GeSn2SiO8 (Pmmm) was studied in PW91 (remark: doubtful: it includes the strain energy of another functional's geometry), where its enthalpy of formation equals -1.80 eV per atom.
Within DFT-PBEsol, Al3PSb2 (Imm2) is found to have an enthalpy of formation of -0.23 eV per atom.
ZrTa3C4 (Pm-3m) was studied in PET-OMAD-S (machine-learned potential), where its enthalpy of formation equals -0.77 eV per atom.
Within DFT-PBEsol, Rb2AgInBrCl5 (I4mm) is found to have an enthalpy of formation of -1.37 eV per atom.
Within PET-MAD-S 1.6 (machine-learned potential), NbZr2CN2 (Cm) is found to have an enthalpy of formation of -1.17 eV per atom.
Within MACE-MPA-0 (machine-learned potential), lithium disulfide (LiS) (P63/mmc) is found to have an enthalpy of formation of -0.92 eV per atom.
AlInSc3N5 (Imm2) was studied in vdW-DF (remark: doubtful: it includes the strain energy of another functional's geometry), where its enthalpy of formation equals -1.46 eV per atom.
Within MACE-MPA-0 (machine-learned potential), Si3HfO8 (Pmmm) is found to have an enthalpy of formation of -2.85 eV per atom.
Within revPBE, Zn3STe2 (C222) (remark: doubtful: it includes the strain energy of another functional's geometry) is found to have an enthalpy of formation of -0.52 eV per atom.
Within DFT-PBEsol, HgZnK8P2As2 (Pm) is found to have an enthalpy of formation of -0.40 eV per atom.
ordered InSe0.5S0.5 (R3m) was studied in PET-OMat-S+D3(BJ) (machine-learned potential), where its enthalpy of formation equals -0.54 eV per atom.
Within SevenNet-0 (machine-learned potential), an isolated sheet of ZrHfSeSO4 is found to have an enthalpy of formation of -2.20 eV per atom.